DFT results

crystal  symmetry  method  result
Cd₂ScAsO₆  No. 148  the learned potential PET-MAD, at its own relaxed structure and not DFT's  V_0 (MLIP-relaxed structure) 11.09 Å³/atom; MLIP formation energy (MLIP-relaxed structures) -1.990 eV atom⁻¹; formation energy with respect to competing phases, with relaxations and energies from the same ML interatomic potential 35 meV per atom
Li₈BaPd  No. 166  the learned potential PET-MAD, at its own relaxed structure and not DFT's  V_0 (MLIP-relaxed structure) 22.09 Å³/atom; MLIP formation energy (MLIP-relaxed structures) -0.060 eV atom⁻¹; formation energy with respect to competing phases, with relaxations and energies from the same ML interatomic potential 69 meV per atom
Li₃F₂  No. 164  the learned potential PET-MAD, at its own relaxed structure and not DFT's  V_0 (MLIP-relaxed structure) 10.35 Å³/atom; MLIP formation energy (MLIP-relaxed structures) -2.509 eV atom⁻¹; formation energy with respect to competing phases, with relaxations and energies from the same ML interatomic potential 36 meV per atom
ZrAu₂Cd  No. 225  the learned potential PET-MAD, at its own relaxed structure and not DFT's  V_0 (MLIP-relaxed structure) 19.19 Å³/atom; MLIP formation energy (MLIP-relaxed structures) -0.496 eV atom⁻¹; formation energy with respect to competing phases, with relaxations and energies from the same ML interatomic potential -14 meV per atom
Pb2AcF7  R3m  the learned potential PET-MAD, at its own relaxed structure and not DFT's  V_0 (MLIP-relaxed structure) 16.34 Å³/atom; MLIP formation energy (MLIP-relaxed structures) -3.365 eV atom⁻¹; formation energy with respect to competing phases, with relaxations and energies from the same ML interatomic potential 28 meV per atom
CaMgSn2As2  P4mm  the learned potential PET-MAD, at its own relaxed structure and not DFT's  V_0 (MLIP-relaxed structure) 25.68 Å³/atom; MLIP formation energy (MLIP-relaxed structures) -0.559 eV atom⁻¹; formation energy with respect to competing phases, with relaxations and energies from the same ML interatomic potential 163 meV per atom
Sc3Cu  P4/mmm  the learned potential PET-MAD, at its own relaxed structure and not DFT's  V_0 (MLIP-relaxed structure) 21.17 Å³/atom; MLIP formation energy (MLIP-relaxed structures) -0.106 eV atom⁻¹; formation energy with respect to competing phases, with relaxations and energies from the same ML interatomic potential 54 meV per atom
Ra₂Pb₃  No. 71  the learned potential PET-MAD, at its own relaxed structure and not DFT's  V_0 (MLIP-relaxed structure) 41.77 Å³/atom; MLIP formation energy (MLIP-relaxed structures) -0.529 eV atom⁻¹
LaSnSi  No. 63  the learned potential PET-MAD, at its own relaxed structure and not DFT's  V_0 (MLIP-relaxed structure) 26.84 Å³/atom; MLIP formation energy (MLIP-relaxed structures) -0.678 eV atom⁻¹; formation energy with respect to competing phases, with relaxations and energies from the same ML interatomic potential 50 meV per atom
IrPtGa₂  No. 4  the learned potential PET-MAD, at its own relaxed structure and not DFT's  V_0 (MLIP-relaxed structure) 14.64 Å³/atom; MLIP formation energy (MLIP-relaxed structures) -0.551 eV atom⁻¹; formation energy with respect to competing phases, with relaxations and energies from the same ML interatomic potential 32 meV per atom
Rh2InSn2  P-3m1  the learned potential PET-MAD, at its own relaxed structure and not DFT's  V_0 (MLIP-relaxed structure) 19.36 Å³/atom; MLIP formation energy (MLIP-relaxed structures) -0.456 eV atom⁻¹; formation energy with respect to competing phases, with relaxations and energies from the same ML interatomic potential 10 meV per atom
Ta₃Rh₃Si₂B  No. 189  the learned potential PET-MAD, at its own relaxed structure and not DFT's  V_0 (MLIP-relaxed structure) 13.75 Å³/atom; MLIP formation energy (MLIP-relaxed structures) -0.676 eV atom⁻¹; formation energy with respect to competing phases, with relaxations and energies from the same ML interatomic potential 177 meV per atom
Hf₃HgN  No. 221  the learned potential PET-MAD, at its own relaxed structure and not DFT's  V_0 (MLIP-relaxed structure) 17.52 Å³/atom; MLIP formation energy (MLIP-relaxed structures) -0.792 eV atom⁻¹; formation energy with respect to competing phases, with relaxations and energies from the same ML interatomic potential 97 meV per atom
Cs2Pt3Ge3  P-6m2  the learned potential PET-MAD, at its own relaxed structure and not DFT's  V_0 (MLIP-relaxed structure) 28.40 Å³/atom; MLIP formation energy (MLIP-relaxed structures) -0.421 eV atom⁻¹; formation energy with respect to competing phases, with relaxations and energies from the same ML interatomic potential 112 meV per atom
Mo₂Tc₃B₄C  No. 156  the learned potential PET-MAD, at its own relaxed structure and not DFT's  V_0 (MLIP-relaxed structure) 10.56 Å³/atom; MLIP formation energy (MLIP-relaxed structures) -0.300 eV atom⁻¹; formation energy with respect to competing phases, with relaxations and energies from the same ML interatomic potential 108 meV per atom
CaTcH3  Pm-3m  the learned potential PET-MAD, at its own relaxed structure and not DFT's  V_0 (MLIP-relaxed structure) 9.64 Å³/atom; MLIP formation energy (MLIP-relaxed structures) -0.303 eV atom⁻¹; formation energy with respect to competing phases, with relaxations and energies from the same ML interatomic potential 175 meV per atom
MoBe₄C₃  No. 166  the learned potential PET-MAD, at its own relaxed structure and not DFT's  V_0 (MLIP-relaxed structure) 7.67 Å³/atom; MLIP formation energy (MLIP-relaxed structures) -0.165 eV atom⁻¹; formation energy with respect to competing phases, with relaxations and energies from the same ML interatomic potential 86 meV per atom
Tc₃Rh₂Si₅  No. 166  the learned potential PET-MAD, at its own relaxed structure and not DFT's  V_0 (MLIP-relaxed structure) 12.69 Å³/atom; MLIP formation energy (MLIP-relaxed structures) -0.560 eV atom⁻¹; formation energy with respect to competing phases, with relaxations and energies from the same ML interatomic potential 90 meV per atom
Y₃ThCoC₃  No. 44  the learned potential PET-OMATPES, at its own relaxed structure and not DFT's  V_0 (MLIP-relaxed structure) 18.59 Å³/atom; MLIP formation energy (MLIP-relaxed structures) -0.379 eV atom⁻¹; formation energy with respect to competing phases, with relaxations and energies from the same ML interatomic potential 31 meV per atom
Ba5PtTe4  I4/m  the learned potential PET-MAD, at its own relaxed structure and not DFT's  V_0 (MLIP-relaxed structure) 41.54 Å³/atom; MLIP formation energy (MLIP-relaxed structures) -1.836 eV atom⁻¹; formation energy with respect to competing phases, with relaxations and energies from the same ML interatomic potential 82 meV per atom
MoH₂  No. 225  the learned potential PET-MAD, at its own relaxed structure and not DFT's  V_0 (MLIP-relaxed structure) 7.06 Å³/atom; MLIP formation energy (MLIP-relaxed structures) 0.094 eV atom⁻¹; formation energy with respect to competing phases, with relaxations and energies from the same ML interatomic potential 94 meV per atom
LiScAl2  Fm-3m  the learned potential PET-MAD, at its own relaxed structure and not DFT's  V_0 (MLIP-relaxed structure) 17.85 Å³/atom; MLIP formation energy (MLIP-relaxed structures) -0.239 eV atom⁻¹; formation energy with respect to competing phases, with relaxations and energies from the same ML interatomic potential 165 meV per atom
AlSiS₄  No. 12  the learned potential PET-MAD, at its own relaxed structure and not DFT's  V_0 (MLIP-relaxed structure) 22.32 Å³/atom; MLIP formation energy (MLIP-relaxed structures) -0.821 eV atom⁻¹; formation energy with respect to competing phases, with relaxations and energies from the same ML interatomic potential 77 meV per atom
Sc₃ON  No. 156  the learned potential PET-MAD, at its own relaxed structure and not DFT's  V_0 (MLIP-relaxed structure) 13.78 Å³/atom; MLIP formation energy (MLIP-relaxed structures) -2.118 eV atom⁻¹; formation energy with respect to competing phases, with relaxations and energies from the same ML interatomic potential 115 meV per atom
Ti₂Ir₃Cu₂Au  No. 123  the learned potential PET-MAD, at its own relaxed structure and not DFT's  V_0 (MLIP-relaxed structure) 14.45 Å³/atom; MLIP formation energy (MLIP-relaxed structures) -0.534 eV atom⁻¹; formation energy with respect to competing phases, with relaxations and energies from the same ML interatomic potential 63 meV per atom
NaLaGeTe₄  No. 4  the learned potential PET-MAD, at its own relaxed structure and not DFT's  V_0 (MLIP-relaxed structure) 35.72 Å³/atom; MLIP formation energy (MLIP-relaxed structures) -0.959 eV atom⁻¹; formation energy with respect to competing phases, with relaxations and energies from the same ML interatomic potential 63 meV per atom
CaInP  P4/nmm  the learned potential PET-MAD, at its own relaxed structure and not DFT's  V_0 (MLIP-relaxed structure) 25.93 Å³/atom; MLIP formation energy (MLIP-relaxed structures) -0.862 eV atom⁻¹; formation energy with respect to competing phases, with relaxations and energies from the same ML interatomic potential 50 meV per atom
BaBe2Ge2  I4/mmm  the learned potential PET-MAD, at its own relaxed structure and not DFT's  V_0 (MLIP-relaxed structure) 18.74 Å³/atom; MLIP formation energy (MLIP-relaxed structures) -0.262 eV atom⁻¹; formation energy with respect to competing phases, with relaxations and energies from the same ML interatomic potential 107 meV per atom
Th₃Si₅N  No. 189  the learned potential PET-MAD, at its own relaxed structure and not DFT's  V_0 (MLIP-relaxed structure) 20.92 Å³/atom; MLIP formation energy (MLIP-relaxed structures) -0.740 eV atom⁻¹; formation energy with respect to competing phases, with relaxations and energies from the same ML interatomic potential 114 meV per atom
NaCaHI  No. 129  the learned potential PET-MAD, at its own relaxed structure and not DFT's  V_0 (MLIP-relaxed structure) 29.69 Å³/atom; MLIP formation energy (MLIP-relaxed structures) -0.942 eV atom⁻¹; formation energy with respect to competing phases, with relaxations and energies from the same ML interatomic potential 56 meV per atom
Zr₃CdN  No. 221  the learned potential PET-MAD, at its own relaxed structure and not DFT's  V_0 (MLIP-relaxed structure) 18.18 Å³/atom; MLIP formation energy (MLIP-relaxed structures) -0.942 eV atom⁻¹; formation energy with respect to competing phases, with relaxations and energies from the same ML interatomic potential -29 meV per atom
BiAcI  No. 63  the learned potential PET-MAD, at its own relaxed structure and not DFT's  V_0 (MLIP-relaxed structure) 40.26 Å³/atom; MLIP formation energy (MLIP-relaxed structures) -1.294 eV atom⁻¹; formation energy with respect to competing phases, with relaxations and energies from the same ML interatomic potential 23 meV per atom